DFT results

Calculations on Ta2Mn2NbNi (C2/m, monoclinic) with r2SCAN yield a DOS within ~0.4 eV of E_F of 1.015 states/eV per atom and an enthalpy of mixing ΔH_mix from the R-3m end members Ta2Nb3Ni and Ta2Mn3Ni of 40.89 meV per atom.
Calculations on a film, in (100) orientation, of BaGaAlTe4 (about 8 Å thick (on the ordered crystal's own axes), with Se for the outermost Te) with PBEsol+D3 yield an E_vac − E_CBM of 3.40 eV.
With PBEsol, we obtain for CsSnF2Br (Cm) a m_h* (harmonic average over directions) of 0.843 m_0, a G_VRH of 4.02 GPa, an E_VRH of 10.66 GPa, a Poisson's ratio from the Hill-averaged bulk and shear moduli of 0.326 and a longitudinal wave speed c_L in a polycrystal of 1.941 km s⁻¹.
Calculations on Al2CO (aluminium monoxycarbide) (P-4m2, tetragonal) with HSE06 yield a theoretical max. energy gap near E_F of 1.947 eV and a theoretical HOMO-LUMO gap of 1.947 eV.